First-principles data

[r2SCAN meta-GGA] Sc6PoO12 (R-3): valence-band separation Ev1 − Ev2 = 0.11 eV
[r2SCAN meta-GGA] CaPtH3 (C2/c): valence-band separation Ev1 − Ev2 = 0.20 eV
[r2SCAN+rVV10] C11H10O2 (P-1): valence-band separation Ev1 − Ev2 = 0.25 eV
[r2SCAN meta-GGA] Ca3Al2Si3O12 (Ia-3d): valence-band separation Ev1 − Ev2 = 0.00 eV
[r2SCAN meta-GGA] Ba3(PSe4)(PO4) (P-1): valence-band separation Ev1 − Ev2 = 0.20 eV
[r2SCAN+rVV10] FrGa3Cl8 (C2/m): valence-band separation Ev1 − Ev2 = 0.67 eV
[r2SCAN meta-GGA] Wadsley–Roth Nb9VO25: valence-band separation Ev1 − Ev2 = 0.00 eV
[r2SCAN meta-GGA] SrHfGeO5 (C2/c): valence-band separation Ev1 − Ev2 = 0.11 eV
[r2SCAN+rVV10] Ta3TeI3Br4 (P3m1): valence-band separation Ev1 − Ev2 = 0.00 eV
[r2SCAN meta-GGA] SrCaSi (F-43m): valence-band separation Ev1 − Ev2 = 0.00 eV
[r2SCAN meta-GGA] Cs5Au4I (P4/mmm): valence-band separation Ev1 − Ev2 = 0.36 eV
[r2SCAN meta-GGA] M-type erbium tantalate: valence-band separation Ev1 − Ev2 = 0.21 eV
[r2SCAN+rVV10] C10H11MnO3 (P2_1/m): valence-band separation Ev1 − Ev2 = 0.00 eV
[r2SCAN+rVV10] YbI2 (ytterbium(II) iodide) (P-3m1): valence-band separation Ev1 − Ev2 = 0.00 eV
[r2SCAN meta-GGA] SrHfF6 (Fm-3m): valence-band separation Ev1 − Ev2 = 0.00 eV
[r2SCAN meta-GGA] LaAuSn (F-43m): valence-band separation Ev1 − Ev2 = 0.00 eV
[r2SCAN+rVV10] CsCuSeBr6 (C2): valence-band separation Ev1 − Ev2 = 0.13 eV
[r2SCAN meta-GGA] La3RhO6 (R-3): valence-band separation Ev1 − Ev2 = 0.00 eV
[r2SCAN meta-GGA] CaAsF5 (P2_1/c): valence-band separation Ev1 − Ev2 = 0.00 eV
[r2SCAN meta-GGA] In2S3 (C2/m): valence-band separation Ev1 − Ev2 = 0.45 eV
[r2SCAN+rVV10] C16H16CaO5S (Cmc2_1): valence-band separation Ev1 − Ev2 = 0.07 eV
[r2SCAN+rVV10] Na2BiInTe4 (P2/m): valence-band separation Ev1 − Ev2 = 0.25 eV
[r2SCAN+rVV10] K8HBr3Cl4 (R-3m): valence-band separation Ev1 − Ev2 = 1.61 eV
[r2SCAN+rVV10] AgCdBr3 (P2_1/m): valence-band separation Ev1 − Ev2 = 0.04 eV